Relaxed structures from a DFT study of an adatom of Pt on free-standing monolayer 1T-PtS2

They can include metastable forms and reference structures, such as a clean host or a free molecule. Learned potentials proposed many of the starting structures, and made any amorphous part.

A slab (Pt26S50, charge -2), relaxed in HSE06:
76
Lattice="17.6268 0 0 -8.8134 15.2653 0 0 0 18" pbc="T T F"
S 7.184 9.892 7.549
Pt 6.885 12.116 7.507
S 5.108 13.486 7.549
S 12.287 1.065 7.743
S -1.75 7.131 7.741
S 1.793 7.133 7.732
S 5.315 7.104 7.735
S 8.829 7.055 7.743
S 0.023 10.198 7.732
S 3.602 10.22 7.734
S 1.759 13.263 7.736
S 8.859 13.256 7.659
S 1.733 0.982 7.783
S 5.253 0.997 7.796
S 8.777 1.016 7.773
S 15.845 1.037 7.787
S 7.031 4.04 7.773
S 0.002 4.066 7.762
S 3.524 4.053 7.767
S 10.552 4.056 7.762
S 14.095 4.079 7.77
S 12.343 7.113 7.771
S 10.583 10.149 7.787
S -3.528 10.181 7.762
S -5.334 13.221 7.783
S -1.779 13.237 7.767
Pt 1.808 9.185 8.942
Pt 10.564 0.011 8.981
Pt 14.064 0.07 8.996
Pt 1.745 3.037 8.995
Pt 5.267 3.037 9.01
Pt 8.797 3.043 9.001
Pt -1.765 3.068 9.003
Pt 12.327 3.075 8.999
Pt -3.507 6.116 8.988
Pt 0.022 6.12 8.963
Pt 3.543 6.119 8.971
Pt 7.054 6.09 8.981
Pt 10.589 6.085 8.999
Pt -5.276 9.149 9.003
Pt 8.855 9.091 8.997
Pt -1.739 9.17 8.963
Pt 5.358 9.2 8.955
Pt -3.548 12.205 8.995
Pt 0.02 12.221 8.971
Pt 10.502 12.17 9.009
Pt 3.596 12.252 8.955
Pt -5.334 15.239 9.02
Pt 8.74 15.221 9.009
Pt -1.787 15.254 9.01
S -0.02 2.044 10.232
S 3.493 2.022 10.234
S 7.034 2.025 10.237
S 10.571 2.043 10.222
S 14.092 2.1 10.249
S -1.736 5.119 10.21
S 1.767 5.103 10.2
S 5.281 5.092 10.212
S 8.817 5.08 10.222
S 12.368 5.105 10.236
S -3.485 8.148 10.21
S 7.063 8.125 10.194
S 10.627 8.1 10.25
S 0.039 8.163 10.172
S 3.559 8.177 10.175
S -5.29 11.172 10.232
S -1.747 11.19 10.201
S 1.811 11.205 10.176
S -7.13 14.202 10.225
S -3.552 14.225 10.234
S -0.001 14.239 10.212
S 3.518 14.266 10.194
S 5.213 11.151 10.317
S 8.993 10.962 10.434
S 6.939 14.519 10.434
Pt 7.184 12.289 10.493

A slab (Pt26S50, charge +2), relaxed in rev-vdW-DF2:
76
Lattice="17.756 0 0 -8.878 15.3771 0 0 0 18" pbc="T T F"
S 1.731 1.036 7.228
S 5.277 1 7.222
S 8.896 1.011 7.198
S 3.527 4.105 7.2
S 7.097 4.103 7.171
S 10.675 4.092 7.198
S -1.766 7.161 7.244
S 1.772 7.178 7.24
S 5.311 7.194 7.199
S 8.875 7.231 7.222
S 12.442 7.168 7.202
S -3.532 10.24 7.216
S 0.017 10.249 7.244
S 7.07 10.284 7.227
S 10.661 10.271 7.215
S -5.341 13.311 7.216
S -1.763 13.319 7.202
S 12.531 0.966 7.32
S -0.029 4.068 7.279
S 14.244 4.063 7.286
S 3.564 10.292 7.278
S 1.828 13.312 7.286
S 8.923 13.301 7.302
S 15.984 0.924 7.507
S 5.416 13.374 7.507
Pt 3.529 0.008 8.443
Pt 7.089 0.005 8.433
Pt 5.325 3.071 8.422
Pt 8.876 3.076 8.426
Pt 7.105 6.154 8.422
Pt 10.642 6.16 8.433
Pt 8.86 9.241 8.442
Pt 1.777 3.072 8.483
Pt 12.43 3.076 8.503
Pt -3.548 6.143 8.482
Pt 0.003 6.144 8.495
Pt 3.552 6.15 8.464
Pt -5.313 9.214 8.452
Pt -1.765 9.22 8.477
Pt 1.782 9.227 8.495
Pt 5.331 9.226 8.481
Pt -7.029 12.259 8.526
Pt -3.534 12.295 8.452
Pt 0.008 12.302 8.481
Pt 1.775 15.375 8.503
Pt 15.988 3.058 8.59
Pt 7.182 12.207 8.57
Pt 3.57 12.303 8.589
Pt -8.757 15.355 8.571
Pt 14.197 0.004 8.805
S 3.563 2.042 9.705
S 7.101 2.059 9.675
S 10.622 2.068 9.715
S 1.795 5.117 9.725
S 5.352 5.111 9.664
S 8.869 5.123 9.675
S 12.391 5.144 9.698
S -3.555 8.197 9.708
S 0.007 8.197 9.729
S 3.569 8.188 9.725
S 7.115 8.195 9.704
S 10.638 8.222 9.69
S -5.256 11.236 9.733
S -1.774 11.281 9.708
S -3.576 14.355 9.691
S -0.035 14.375 9.698
S 0.058 2.034 9.822
S -1.775 5.144 9.756
S 5.369 11.234 9.821
S 1.76 11.267 9.755
S 14.154 2.16 9.874
S 3.43 14.34 9.874
S 9.023 11.397 9.976
S -7.135 14.166 9.976
Pt 8.254 13.686 10.502
S 6.434 14.737 10.829

A slab (Pt26S50, charge +1, net moment 1 μB), relaxed in rev-vdW-DF2:
76
Lattice="17.756 0 0 -8.878 15.3771 0 0 0 18" pbc="T T F"
S 1.735 1.03 7.248
S 5.291 1.02 7.19
S 8.886 1.022 7.165
S 3.52 4.107 7.22
S 7.085 4.11 7.163
S 10.66 4.094 7.164
S -1.76 7.16 7.238
S 1.775 7.177 7.249
S 5.306 7.2 7.219
S 8.864 7.209 7.188
S 12.448 7.163 7.184
S -3.529 10.239 7.196
S 0.022 10.246 7.239
S 10.657 10.243 7.186
S 7.077 10.285 7.248
S -5.318 13.328 7.188
S -1.755 13.317 7.186
S 12.498 0.985 7.276
S -0.027 4.064 7.294
S 14.243 4.07 7.273
S 3.569 10.293 7.295
S 1.821 13.308 7.275
S 8.88 13.326 7.277
S 15.952 0.941 7.498
S 5.386 13.392 7.499
Pt 7.098 0.005 8.412
Pt 5.322 3.076 8.426
Pt 8.87 3.08 8.404
Pt 7.1 6.154 8.425
Pt 10.647 6.152 8.409
Pt -5.314 9.212 8.429
Pt -7.052 12.272 8.447
Pt -3.533 12.298 8.43
Pt 3.556 0.004 8.452
Pt 10.638 0.005 8.472
Pt 1.774 3.065 8.504
Pt 12.417 3.086 8.471
Pt -3.547 6.146 8.471
Pt 0.003 6.144 8.5
Pt 3.55 6.152 8.481
Pt -1.766 9.22 8.465
Pt 1.783 9.228 8.501
Pt 5.335 9.233 8.504
Pt 8.877 9.219 8.45
Pt 0.006 12.301 8.473
Pt 15.976 3.064 8.594
Pt 7.163 12.248 8.569
Pt 3.559 12.311 8.595
Pt -8.801 15.353 8.567
Pt 14.146 0.034 8.782
S 3.575 2.043 9.714
S 7.104 2.055 9.656
S 10.617 2.072 9.683
S 1.789 5.118 9.74
S 5.349 5.113 9.681
S 8.875 5.122 9.655
S 12.394 5.144 9.682
S -3.556 8.203 9.695
S 0.001 8.2 9.728
S 3.565 8.194 9.74
S 7.121 8.184 9.712
S 10.656 8.194 9.669
S -5.287 11.253 9.681
S -1.78 11.279 9.696
S -3.544 14.353 9.671
S -0.033 14.373 9.684
S 0.036 2.032 9.824
S -1.781 5.153 9.759
S 1.749 11.267 9.76
S 5.362 11.254 9.825
S 8.986 11.304 9.803
S -7.076 14.242 9.806
S 14.127 2.179 9.858
S 3.401 14.355 9.859
Pt 8.159 13.746 10.492
S 6.334 14.792 10.837

A slab (Pt26S50), relaxed in rev-vdW-DF2:
76
Lattice="17.756 0 0 -8.878 15.3771 0 0 0 18" pbc="T T F"
S 1.811 1.06 7.149
S 3.582 4.123 7.14
S 5.337 1.027 7.171
S 8.901 1.031 7.208
S -0.028 4.088 7.231
S 7.146 4.111 7.175
S -1.79 7.174 7.244
S 1.767 7.181 7.195
S 5.351 7.18 7.176
S 8.908 7.19 7.235
S -0.017 10.253 7.235
S 3.542 10.268 7.248
S -1.791 13.32 7.225
S 12.485 1.013 7.315
S 10.695 4.097 7.253
S 14.22 4.073 7.303
S 12.437 7.182 7.269
S -3.569 10.257 7.264
S 7.126 10.278 7.276
S 10.641 10.282 7.316
S -5.366 13.321 7.288
S 1.78 13.322 7.266
S 15.978 0.94 7.44
S 5.314 13.331 7.405
S 8.814 13.337 7.425
Pt 7.104 0.011 8.441
Pt 1.81 3.105 8.414
Pt 5.351 3.091 8.399
Pt 3.563 6.156 8.415
Pt 7.117 6.153 8.442
Pt 3.58 0.035 8.467
Pt 10.645 0 8.499
Pt 0.144 0.065 8.523
Pt 8.894 3.079 8.46
Pt 12.445 3.069 8.545
Pt -3.546 6.147 8.512
Pt 0.001 6.149 8.462
Pt 10.664 6.151 8.5
Pt -5.33 9.228 8.523
Pt -1.784 9.225 8.489
Pt 1.762 9.218 8.468
Pt 5.319 9.208 8.467
Pt 8.878 9.224 8.527
Pt -3.562 12.309 8.501
Pt -0.018 12.3 8.484
Pt -1.76 3.062 8.556
Pt 3.514 12.282 8.558
Pt 10.637 12.296 8.589
Pt 7.037 12.262 8.661
Pt 5.3 15.356 8.686
S 10.636 2.05 9.748
S 0.096 2.108 9.746
S 3.587 2.098 9.664
S 7.101 2.064 9.675
S -1.752 5.141 9.746
S 1.802 5.133 9.674
S 5.334 5.123 9.655
S 8.873 5.123 9.713
S -3.547 8.199 9.748
S -0.001 8.19 9.714
S 3.542 8.175 9.691
S 7.086 8.176 9.718
S 1.723 11.244 9.748
S -1.785 11.279 9.732
S -3.542 14.383 9.715
S -0.029 14.362 9.714
S 14.212 2.075 9.849
S 12.431 5.131 9.765
S 10.653 8.188 9.764
S 5.248 11.168 9.802
S 8.867 11.248 9.842
S -5.307 11.273 9.781
S 3.44 14.332 9.829
S -7.069 14.364 9.819
S 6.511 13.973 10.298
Pt 8.542 14.469 10.86

A slab (Pt26S50, charge -1, net moment 1 μB), relaxed in rev-vdW-DF2:
76
Lattice="17.756 0 0 -8.878 15.3771 0 0 0 18" pbc="T T F"
S 7.078 10.157 7.148
S 7.11 4.039 7.219
S 3.562 4.069 7.223
S 10.647 4.068 7.239
S 5.317 7.124 7.172
S 8.888 7.092 7.166
S 1.765 7.18 7.235
S 1.761 0.988 7.34
S 5.332 0.989 7.29
S 8.902 0.982 7.309
S -0.019 4.096 7.298
S 14.207 4.095 7.317
S -1.786 7.192 7.27
S 12.423 7.19 7.258
S -3.564 10.271 7.303
S -0.005 10.27 7.287
S 3.546 10.29 7.274
S 10.633 10.312 7.325
S -1.773 13.32 7.323
S 12.467 0.972 7.368
S -5.352 13.331 7.363
S 1.812 13.33 7.361
S 15.965 1.033 7.474
S 5.411 13.384 7.51
S 8.835 13.375 7.489
Pt 7.101 6.116 8.427
Pt 5.315 9.176 8.444
Pt 1.784 3.091 8.523
Pt 5.328 3.057 8.496
Pt 8.881 3.054 8.507
Pt 12.423 3.083 8.548
Pt 3.549 6.133 8.456
Pt 10.645 6.133 8.471
Pt -3.563 6.171 8.521
Pt -0.003 6.168 8.509
Pt -1.782 9.236 8.528
Pt 1.778 9.226 8.502
Pt 8.848 9.2 8.474
Pt 12.408 9.235 8.53
Pt 3.549 0.001 8.59
Pt -1.78 3.121 8.613
Pt 7.138 12.122 8.559
Pt -7.105 12.326 8.641
Pt -3.555 12.303 8.572
Pt 0.009 12.298 8.564
Pt 3.583 12.295 8.611
Pt -1.771 15.365 8.559
Pt 1.792 15.365 8.606
Pt -0.01 0.078 8.731
Pt 14.209 0.044 8.757
S 5.329 5.124 9.698
S 8.865 5.12 9.707
S 1.786 5.151 9.74
S 7.085 8.144 9.669
S 3.553 8.17 9.715
S 10.615 8.179 9.725
S 3.556 2.08 9.781
S 7.101 2.055 9.768
S 10.648 2.07 9.798
S -1.778 5.198 9.792
S 12.408 5.158 9.761
S -3.565 8.211 9.765
S 0.006 8.208 9.753
S 1.779 11.243 9.793
S 5.345 11.152 9.778
S -5.314 11.256 9.822
S -1.772 11.267 9.797
S -0.003 14.342 9.825
S -3.542 14.354 9.821
S 0.044 2.176 9.864
S 14.176 2.164 9.897
S 8.933 11.238 9.932
S 3.536 14.33 9.91
S -7.091 14.375 9.908
S 7.116 15.11 10.399
Pt 7.802 13.086 10.852

A slab (Pt26S50, charge -2), relaxed in rev-vdW-DF2:
76
Lattice="17.756 0 0 -8.878 15.3771 0 0 0 18" pbc="T T F"
S 7.222 9.98 7.532
Pt 6.963 12.223 7.516
S 5.146 13.565 7.527
S 8.948 13.363 7.636
S 12.38 1.067 7.722
S 10.628 4.087 7.74
S 8.89 7.115 7.726
S -1.76 7.185 7.735
S 1.807 7.188 7.729
S 5.35 7.162 7.725
S 0.026 10.272 7.729
S 3.631 10.298 7.729
S 1.772 13.355 7.721
S 1.74 0.988 7.781
S 5.288 1.004 7.784
S 8.841 1.021 7.755
S 15.967 1.038 7.774
S 0.004 4.096 7.755
S 3.546 4.083 7.758
S 7.079 4.074 7.757
S 14.201 4.108 7.754
S 12.434 7.169 7.756
S 10.661 10.232 7.776
S -3.552 10.257 7.757
S -5.375 13.314 7.782
S -1.795 13.331 7.757
Pt 10.641 0.01 8.983
Pt 14.168 0.061 8.997
Pt -1.778 3.089 9.01
Pt 1.758 3.061 9.011
Pt 5.305 3.06 9.017
Pt 8.86 3.066 9.001
Pt 12.417 3.096 8.997
Pt 7.105 6.138 8.986
Pt 10.666 6.13 9
Pt -3.533 6.16 8.995
Pt 0.022 6.166 8.978
Pt 3.569 6.165 8.984
Pt -5.314 9.216 9.014
Pt -1.751 9.236 8.979
Pt 8.915 9.165 9.001
Pt 1.821 9.253 8.959
Pt 5.401 9.279 8.97
Pt -3.572 12.293 9.012
Pt 0.02 12.31 8.983
Pt 3.63 12.34 8.969
Pt 10.575 12.263 9.027
Pt 8.804 15.324 9.026
Pt -5.372 15.351 9.036
Pt -1.801 15.367 9.016
S 10.648 2.057 10.241
S 1.781 5.143 10.237
S 5.322 5.13 10.24
S 8.882 5.118 10.243
S -1.752 5.153 10.239
S -3.514 8.205 10.241
S 0.039 8.222 10.211
S 3.587 8.238 10.214
S 7.115 8.189 10.223
S -1.757 11.272 10.238
S 1.824 11.29 10.213
S 0.001 14.347 10.238
S 3.543 14.371 10.22
S 3.52 2.038 10.266
S 7.087 2.042 10.261
S -0.023 2.064 10.271
S 14.193 2.112 10.271
S 12.455 5.139 10.256
S 10.703 8.159 10.275
S -5.323 11.249 10.274
S -7.182 14.306 10.267
S -3.577 14.332 10.266
S 5.256 11.239 10.362
S 9.058 11.04 10.47
Pt 7.24 12.381 10.484
S 6.984 14.624 10.466
